Computed values

Crystal & Space group & Case & Method & Result \\
\hline
InScO$_{3}$ & P6$_{3}$/mmc & - & GGA-PBEsol & lowest optical phonon at the zone centre (negative if imaginary) 69.32 cm⁻¹; mean electronic relative permittivity 4.681; long-wavelength refractive index (mean over directions) 2.163; birefringence (extraordinary less ordinary index) -0.014 \\
4H-Si & - & - & GFN1-xTB (tight binding) & lowest optical phonon at the zone centre (negative if imaginary) 76.56 cm⁻¹ \\
MgZnW$_{2}$O$_{8}$ & P2 & +2% (001) biaxial strain & GGA-PBE & lowest optical phonon at the zone centre (negative if imaginary) 76.68 cm⁻¹; mean electronic relative permittivity 4.711; long-wavelength refractive index (mean over directions) 2.170 \\
InAlPAs & P3m1 & -1.6% biaxial strain in the (0001) plane & PET-OMAD-S (machine-learned potential) & lowest optical phonon at the zone centre (negative if imaginary) 60.87 cm⁻¹ \\
Ni$_{4}$In$_{7}$Sb & R3m & - & SevenNet-0 (machine-learned potential) & lowest optical phonon at the zone centre (negative if imaginary) 35.43 cm⁻¹ \\
BaMgSe2 & R-3m & at 6 GPa & GGA-PBE & lowest optical phonon at the zone centre (negative if imaginary) 106.1 cm⁻¹; mean electronic relative permittivity 6.668 \\
ordered MgTe$_{0.5}$Se$_{0.5}$ & P$\bar{6}$m2 & - & PET-OMat-S (machine-learned potential) & lowest optical phonon at the zone centre (negative if imaginary) 101.2 cm⁻¹ \\
Al$_{4}$P$_{2}$AsSb & Pmm2 & - & GFN1-xTB (tight binding) & lowest optical phonon at the zone centre (negative if imaginary) 38.39 cm⁻¹ \\
Ti$_{3}$MoSi$_{4}$ & Pmmm & ε$_{biax}$ = -2.25% in the (010) plane, all other strains zero & PET-OMat-S (machine-learned potential) & lowest optical phonon at the zone centre (negative if imaginary) -33.66 cm⁻¹ \\
TaWMo$_{2}$P$_{4}$ & Pmm2 & - & PET-OMat-S (machine-learned potential) & lowest optical phonon at the zone centre (negative if imaginary) 72.94 cm⁻¹ \\
BiTeI & - & nanosheet & PET-OMAD-S (machine-learned potential) & lowest optical phonon at the zone centre (negative if imaginary) 62.46 cm⁻¹ \\
YRu2Si2 & I4/mmm & at 4 GPa & PET-OMat-S (machine-learned potential) & lowest optical phonon at the zone centre (negative if imaginary) 143.1 cm⁻¹ \\
Cs$_{2}$Sn$_{2}$Br$_{3}$I$_{3}$ & Pmmm & - & LDA & lowest optical phonon at the zone centre (negative if imaginary) -62.31 cm⁻¹ \\
Cu2O & Pn-3m & +0.75% uniaxial strain along [001] & rigid-ion Morse (force field) & lowest optical phonon at the zone centre (negative if imaginary) -34.35 cm⁻¹ \\
TaBGe$_{2}$ & P3m1 & - & PET-OMat-S (machine-learned potential) & lowest optical phonon at the zone centre (negative if imaginary) 101.7 cm⁻¹ \\
half-Heusler PdMnSb & - & - & PET-OMat-S (machine-learned potential) & lowest optical phonon at the zone centre (negative if imaginary) 155.3 cm⁻¹ \\
hcp Mg & P6$_{3}$/mmc & +1.5% [11$\bar{2}$0] uniaxial strain & GGA-PBEsol & lowest optical phonon at the zone centre (negative if imaginary) 124.5 cm⁻¹ \\
Zn$_{3}$PbTe$_{4}$ & P6$_{3}$mc & - & GGA-PBEsol & lowest optical phonon at the zone centre (negative if imaginary) 23.08 cm⁻¹ \\
LuTaO$_{4}$ & P2/c & - & r²SCAN & lowest optical phonon at the zone centre (negative if imaginary) 93.02 cm⁻¹ \\
Mg$_{2}$ScNbO$_{6}$ & Pmm2 & - & SevenNet-0 (machine-learned potential) & lowest optical phonon at the zone centre (negative if imaginary) -207.4 cm⁻¹ \\
Li2ClF & P4/mmm & - & GGA-PBE & lowest optical phonon at the zone centre (negative if imaginary) -257.5 cm⁻¹; mean electronic relative permittivity 2.536; long-wavelength refractive index (mean over directions) 1.593; birefringence (extraordinary less ordinary index) -0.035 \\
GaS & - & nanosheet & RPBE & lowest optical phonon at the zone centre (negative if imaginary) 68.49 cm⁻¹ \\
ordered InAs$_{0.25}$Sb$_{0.75}$ & P$\bar{4}$m2 & under an applied pressure of 3 GPa & GGA-PBE & lowest optical phonon at the zone centre (negative if imaginary) 31.35 cm⁻¹ \\
SnGe$_{3}$S$_{2}$Se$_{2}$ & Pm & - & optB88-vdW & lowest optical phonon at the zone centre (negative if imaginary) 29.88 cm⁻¹ \\